Within DFT (PBE), ordered LaAl0.5Ga0.5O3 [R-3, no. 148] (remark: doubtful: it includes the strain energy of another functional's geometry) is found to have a mixing energy relative to LaGaO3 and LaAlO3 in the R-3c structure of 4.023 meV per atom.
ordered LaAl0.25Ga0.75O3 [R-3, no. 148] was studied in PBE+D3 (remark: doubtful: it includes the strain energy of another functional's geometry), where its mixing energy relative to LaGaO3 and LaAlO3 in the R-3c structure equals 4.636 meV per atom.